Calculated properties

gaseous TaCl2(OMe), name: dichloro(methoxo)tantalum / binary-encounter-Bethe (BEB) theory on G0W0 levels//ωB97X-D3(BJ) (remark: not checked against measurements; spin-contaminated) / 50 eV total electron ionisation (EI) cross-section 16.4 Å² / 70 eV total electron ionisation (EI) cross-section 17.1 Å² / 100 eV total electron ionisation (EI) cross-section 16.4 Å² / 200 eV total electron ionisation (EI) cross-section 12.8 Å² / 500 eV total electron ionisation (EI) cross-section 7.46 Å² / 1000 eV total electron ionisation (EI) cross-section 4.50 Å²
supported Sb_2 cluster on 1L HfS2 (1T polytype), lowest-energy geometry found, no chemical reaction with the support / DFT (PBEsol) (remark: the same calculation in r2SCAN+rVV10 missed its lab check) / −E_form per atom of the adsorbed cluster, relative to isolated adatoms (positive = stable) 0.87 eV / E_(N−1) + E_1 − E_N (adsorbed clusters and isolated adatom) 1.75 eV / mean adsorption energy per atom relative to free atoms (positive = exothermic) 1.89 eV
gaseous CuCp(C2Me2), name: (2-butyne)(cyclopentadienyl)copper / binary-encounter-Bethe (BEB) theory on G0W0 levels//ωB97X-D3(BJ) (remark: not checked against measurements) / 50 eV total electron ionisation (EI) cross-section 24.1 Å² / 70 eV total electron ionisation (EI) cross-section 25.9 Å² / 100 eV total electron ionisation (EI) cross-section 25.8 Å² / 200 eV total electron ionisation (EI) cross-section 21.4 Å² / 500 eV total electron ionisation (EI) cross-section 13.3 Å² / 1000 eV total electron ionisation (EI) cross-section 8.28 Å²
one Rh atom on free-standing pristine monolayer 1T-PtSe2 / HSE06+rVV10 on r2SCAN+rVV10 geometries (remark: the same calculation in r2SCAN+rVV10 missed its lab check; may not be converged; at its deepest site the atom has taken the place of one Pt, which it pushed off) / −ΔE_ads at the most stable site, relative to the free atom 2.44 eV